DFT results

HfO2:Si (Pca2₁, Si on 6.25% of cation sites), unstressed, one Hf30Si2O64 special quasi-random structure, single-domain, long axis labelled 1, positive 3 along the polarization relative to the fluorite parent phase
functional: DFT-LDA
remark: not checked against measurements
second-order elastic constant C44: 85 GPa
second-order elastic constant C55: 63 GPa
second-order elastic constant C66: 109 GPa

polar Pca2₁ phase of HfO2 with 6.25 cat.% La and compensating vacancies on 1.56% of O sites, biaxially strained (-2%) (111) film, one Hf30La2O63 special quasi-random supercell, monodomain state, direction 1 the long axis and direction 3 the polar axis, with P measured from fluorite
functional: DFT-LDA
remark: not checked against measurements
second-order elastic constant C44: 93 GPa
second-order elastic constant C55: 92 GPa
second-order elastic constant C66: 128 GPa

ZrO2:Si (Pca2₁, Si on 6.25% of cation sites), biaxially strained (-1%) (001) film, one Zr30Si2O64 special quasi-random supercell, monodomain state, direction 1 the long axis and direction 3 the polar axis, with P measured from fluorite
functional: GGA-PBEsol
remark: not checked against measurements
second-order elastic constant C44: 71 GPa
second-order elastic constant C55: 39 GPa
second-order elastic constant C66: 94 GPa

Hf0.5Zr0.5O2:Ce (Pca2₁, Ce on 6.25% of cation sites), biaxially strained (+1%) (111) film, one Hf15Zr15Ce2O64 special quasi-random supercell, monodomain state, direction 1 the long axis and direction 3 the polar axis, with P measured from fluorite
functional: DFT-LDA
remark: not checked against measurements
second-order elastic constant C44: 85 GPa
second-order elastic constant C55: 84 GPa
second-order elastic constant C66: 122 GPa